{"formula": "Be12SiB6", "sg": "P3m1", "xc": "DFT (PBEsol)", "formation energy per atom [eV per atom]": -0.01}
{"formula": "Ca3Y3Bi2Se4", "sg": "P-3m1", "xc": "rev-vdW-DF2", "formation energy per atom [eV per atom]": -1.67}
{"formula": "SmAcBe2O5", "sg": "P21/c", "xc": "DFT (r2SCAN)", "formation energy per atom [eV per atom]": -3.33}
{"formula": "Se11S", "sg": "P2", "xc": "r²SCAN+rVV10", "formation energy per atom [eV per atom]": 0.01}
{"formula": "Sr2La2TaNbV2O12", "sg": "Pc", "xc": "r²SCAN+U", "formation energy per atom [eV per atom]": -3.29}
{"formula": "YMgGe", "sg": "I4/mmm", "xc": "DFT (r2SCAN)", "formation energy per atom [eV per atom]": -0.75}
{"formula": "cubic Hf3N4", "xc": "hybrid DFT (HSE06)", "formation energy per atom [eV per atom]": -1.65}
{"formula": "TlNbO3", "sg": "R3m", "xc": "DFT (r2SCAN)", "formation energy per atom [eV per atom]": -2.26}
{"formula": "Sr5Ge2N6", "sg": "C2/c", "xc": "hybrid DFT (HSE06)", "formation energy per atom [eV per atom]": -0.62}
{"formula": "Sr4CdSi7", "sg": "P3m1", "xc": "DFT (r2SCAN)", "formation energy per atom [eV per atom]": -0.40}
{"formula": "GaVO2(OH)2", "sg": "C2/m", "xc": "r²SCAN+rVV10", "formation energy per atom [eV per atom]": -1.91}
{"formula": "LiTiMoO4", "sg": "P4122", "xc": "r²SCAN+U", "formation energy per atom [eV per atom]": -2.62}